DFT results

HgInIBr4 (space group C2/m) by r2SCAN+rVV10 → nearest neighbours (In–Br) 2.45 Å, nearest neighbours (Hg–I) 2.69 Å
YRu2Ge2 (space group No. 139) by DFT-r2SCAN → mean Bader basin volume (Y) 15.5 Å³, mean Bader basin volume (Ru) 19.3 Å³, mean Bader basin volume (Ge) 17.0 Å³
FePt (iron platinum) (space group No. 12) by DFT-r2SCAN → elastic constant (C46) 21.0 GPa
Sr2YMnS5 (space group No. 36) by r2SCAN shifted to the HSE06 gap → refractive index at long wavelengths 2.89, electronic permittivity 8.34, refractive index at 589 nm 2.28, birefringence at long wavelengths 0.414, birefringence at 589 nm 0.557, onset of direct absorption at 1 per μm 0.94 eV
Ba2Au4Zn3Al (space group No. 115) by DFT-r2SCAN → interband ε2 (3 eV) 7.1, interband ε2 (5 eV) 5.3
In2SiTe (space group No. 122) by DFT-r2SCAN → r2SCAN gap without the coupling 0.86 eV
Ba2SrTi3O9 (space group Cmm2) by DFT-r2SCAN → density 5.70 g/cm³
Bi2MgRuO6 (space group No. 14), Mössbauer signal from 99Ru nuclei by DFT-r2SCAN → isomer shift against Ru metal (Ru) -0.28 mm/s, quadrupole coupling (Ru) 0.72 mm/s, field gradient Vzz (Ru) 9.26 ×10²¹ V/m², field gradient's asymmetry (Ru) 0.16